First-principles data

Compound & Space group & Case & Theory & Result \\
\hline
SnSrC & Cmce, #64 & - & r2SCAN & V/N 25.9 Å³ per atom \\
Al$_2$CO & Pna2$_1$, #33 & (120) surface plane & r2SCAN & E$_{surf}$ 1.91 J m-2 \\
Cr$_5$NaC$_9$Se$_8$ & C2/m, #12 & - & PBEsol & max. atomic moment 2.60 μB; spontaneous magnetization 0.00 T; spin polarization ratio at the Fermi energy (absolute value) 0.00 %; energy by which FM order is favored over the best competing order -45 meV per magnetic atom \\
Fe$_2$CoLi$_5$O$_8$ & C2, #5 & - & r²SCAN+U & density 4.07 g/cm^3 \\
In$_2$Li$_3$Se$_4$F & R$\bar{3}$m, #166 & - & r2SCAN & density 4.48 g/cm^3; energy above the convex hull of competing phases 151 meV atom⁻¹; cohesive energy (E$_{coh}$) 3.38 eV per atom \\
HfZnN$_2$ & Pna2$_1$, #33 & - & r2SCAN & density 8.44 g/cm^3; cohesive energy (E$_{coh}$) 5.47 eV per atom \\
Ag$_4$Rb$_3$F$_{12}$ & Im$\bar{3}$m, #229 & (411) surface plane & r2SCAN & E$_{surf}$ 0.46 J m-2 \\
Cr6Ga3CN2 & P63/mcm & - & r2SCAN & calculated band-gap energy 0.00 eV \\